Computed values

r²SCAN, from the optical spectrum gives ZrTaN in P4/nmm, no. 129 a Drude plasma frequency of 5.26 eV.